Calculations on Na5Co2O5 in #15 with r2SCAN+U yield a ΔE to next VB (same spin) of 0.00 eV.

Calculations on MnCr2Se3S in #8 with DFT (r2SCAN) yield a ΔE to next VB (same spin) of 0.00 eV.

With r2SCAN+U, we obtain for CuFe3(PO4)4 in #6 a ΔE to next VB (same spin) of 0.21 eV.

Calculations on SrGd2O4 in #62 with DFT (r2SCAN) yield a ΔE to next VB (same spin) of 0.00 eV.

With r2SCAN+U, we obtain for Rb3VF6 in #12 a ΔE to next VB (same spin) of 0.00 eV.

Calculations on Cm2SBr4 in #15 with r2SCAN+rVV10 yield a ΔE to next VB (same spin) of 0.09 eV.

Calculations on Ca4Ce3NpN8 in #166 with DFT (r2SCAN) yield a ΔE to next VB (same spin) of 0.02 eV.

Calculations on NdGdCu2O2S2 in #99 with DFT (r2SCAN) yield a ΔE to next VB (same spin) of 0.00 eV.

Calculations on Zn2CoTeO6 in #15 with r2SCAN+U yield a ΔE to next VB (same spin) of 0.00 eV.

Calculations on C14H10Br2CuN4 in #14 with r2SCAN+rVV10 yield a ΔE to next VB (same spin) of 0.00 eV.

With r2SCAN+U, we obtain for PbNiCo3O8 in C2/m a ΔE to next VB (same spin) of 0.22 eV.

With r2SCAN+rVV10, we obtain for SrGdAgSe2S in #63 a ΔE to next VB (same spin) of 0.00 eV.